First-principles data

compound	symmetry	case	method	remark	result
orthorhombic TiSi	Cmmm	-	r2SCAN	without LO-TO splitting	ω_max(Γ) 367 cm⁻¹
PbSi6C4Ge3	R3m	-	AM05	-	density of electronic states g(E) within roughly 0.4 eV on either side of the Fermi level 0.246 states/eV per atom
orthorhombic CrNbO₄	Cmmm	-	LAK	-	largest local spin magnetic moment μ_spin 2.843 μB
Cr₃CoS₄Br₄	-	atomically thin sheet, uniaxially strained by -1.2% along a shortest lattice vector	PBEsol	-	calculated band gap 0.0 eV
Al2RuFeO6	R3	+0.75% biaxial strain in the (0001) plane	PBEsol	doubtful	V/N 9 Å³/atom
Sc2InAlO6	R3	R3 order with 54% unlike pairs	SevenNet-l3i5 (machine-learned potential)	-	formation energy from the elements -2.9 eV atom⁻¹
TiWO5	I4mm	at 3 GPa	PBE	doubtful	unit-cell parameter c 9.124 Å
monoclinic YLuTa₂O₈	P2	P = 1.5 GPa	PBEsol	-	lattice constant a 5.054 Å; b 5.349 Å; unit-cell parameter c 5.232 Å; volumetric mass density 8.905 g/cc; mean nearest-neighbor separation 1.970 Å; shortest O–neighbor distance in the first coordination shell 1.872 Å
trigonal PbAs₂O₆	P3̄1m	-	MACE-MPA-0 (machine-learned potential)	-	K0 104 GPa
monoclinic La₄O₃Te₃	P2/m	-	MACE-MPA-0 (machine-learned potential)	without LO-TO splitting	ω_max(Γ) 337 cm⁻¹
monoclinic AgP₂VSe₆	C2	-	rev-vdW-DF2	-	spin polarisation in the vicinity of the Fermi level 99.93 %; largest local spin magnetic moment μ_spin 1.888 μB
rhombohedral Cu₃FeSi₄	R3	-	optB88-vdW	doubtful: it includes the strain energy of another functional's geometry	formation energy from the elements 0.2 eV atom⁻¹
trigonal ordered InP₀.₅As₀.₅	P3m1	-	PBEsol	doubtful	c13 30.86 GPa; c33 104.2 GPa; c44 23.77 GPa
cubic Cs₃Sb	-	-	PET-OMat-S (machine-learned potential)	-	V/N 51 Å³/atom
trigonal Na₆S₅O	P31m	(0001) biaxial strain, ε = +1.2%	PBEsol	-	energy difference ΔE with respect to the unstrained lattice 1.182 meV atom⁻¹; mean in-plane stress (negative in compression) 0.750 GPa
monoclinic Ga₄PAs₂Sb	Cm	-	PET-OMAD-S (machine-learned potential)	-	Voigt–Reuss–Hill shear modulus 35.82 GPa; VRH-averaged elastic modulus E 90.07 GPa; Voigt-Reuss-Hill Poisson ratio ν_VRH 0.257; theoretical Vickers hardness (Hv, empirical model) 5.409 GPa; vL (polycrystal) 4.605 km/s; transverse sound velocity vt of the polycrystalline aggregate 2.633 km/s